When wurtzite zinc sulfide in P6<sub>3</sub>mc (starting from the wurtzite structure) is calculated with DFT-PBE (remark: doubtful: it includes the strain energy of another functional's geometry), the ΔE relative to P63mc is 2.24 meV/atom.

When TiTa<sub>6</sub> in R-3 (+1.5% equibiaxial strain in (0001)) is calculated with DFT-PBEsol, the V/N is 17.7 A^3/atom.

When Co2In in P63/mmc (at 16 GPa) is calculated with PW91, the magnetic moment is 0.60 μB/atom.

We ran DFT-PBEsol on Hf<sub>5</sub>Nb<sub>3</sub>C<sub>8</sub> in P4/mmm (+0.75% equibiaxial strain in (100)) and found that its V/N is 11.9 A^3/atom.

When BaPd5 in P6/mmm is calculated with DFT-PBE, the V/N is 20.1 A^3/atom.

We ran DFT-PBEsol on ScSr<sub>2</sub>VO<sub>6</sub> in P4/mmm (pressure: 6 GPa) and found that its V/N is 11.8 A^3/atom.

We ran DFT-PBEsol on Bi3Se4Br in C2/m (+0.8% uniaxial strain along [010]) and found that its strain energy per atom is 0.333 meV/atom and its uniaxial tensile stress (negative in compression) is 0.491 GPa.

We ran DFT (LDA) on CdZnSeTe in R3m and found that its V/N is 27.4 A^3/atom.